formula, case, theory, remark, result
reaction Mo((CH3)3CN)2(N(CH3)2)2* → Mo((CH3)3CN)2(CH3NCH2)(N(CH3)2)* + H* on Mo(321) precovered with 7.8 H per nm², 1.67 nm² cell, harmonic transition-state theory on optB88-vdW//rev-vdW-DF2, "the same calculation in rev-vdW-DF2 missed its lab check on clean surfaces' barriers; may be too fast, as any rise to the separated fragments isn't counted", "log10 kf(200 °C) in s⁻¹ 5.8; log10 kf(300 °C) in s⁻¹ 7.1; log10 kf(400 °C) in s⁻¹ 8.1; log10(reaction probability per collision from the gas) at 300 °C, site blocking by the layer ignored 0.0"
reaction Ni(iPr-dad)2* → Ni(iPr-dad)* + iPr-dad* on Al/Ni-terminated NiAl(110) precovered with 7.3 CH3 per nm², "1.64 nm² cell, iPr-dad: 1,4-diisopropyl-1,4-diazabutadiene", harmonic transition-state theory on r2SCAN+rVV10//rev-vdW-DF2, "the same calculation in rev-vdW-DF2 missed its lab check on clean surfaces' barriers; may be too fast, as any rise to the separated fragments isn't counted", "log10 kf(200 °C) in s⁻¹ -5.5; log10 kf(300 °C) in s⁻¹ -2.2; log10 kf(400 °C) in s⁻¹ 0.1; log10(reaction probability per collision from the gas) at 300 °C, site blocking by the layer ignored -14.2"
"Ru(C₆H₆) + O → Ru + cyclo[CH(O)CHCHCHCHCH], all adsorbed, on Ru(101̄1)", -, harmonic transition-state theory on r2SCAN+rVV10//rev-vdW-DF2, "the same calculation in rev-vdW-DF2 missed its lab check on barriers; an adsorbate's ring lies on the surface, and has nearly left its metal; the saddle is only one stage's, and another may be higher; DFT didn't follow the whole path", "log10 of the site-normalized forward rate constant in s⁻¹ at unit coverages, 200 °C -13.1; log10 of the site-normalized forward rate constant in s⁻¹ at unit coverages, 300 °C -8.4; log10 of the site-normalized forward rate constant in s⁻¹ at unit coverages, 400 °C -5.2"
the reaction CH3C(O)2CHC(CH)O* → CH3C(O)2CHC(C)O* + H* on Rh(100), -, harmonic transition-state theory on rev-vdW-DF2, this method missed its lab check on barriers, log10 kf(200 °C) in s⁻¹ 7.2; log10 kf(300 °C) in s⁻¹ 8.3; log10 kf(400 °C) in s⁻¹ 9.1; base-10 logarithm of the per-site reverse rate constant in s⁻¹ at 300 °C and unit coverages 6.1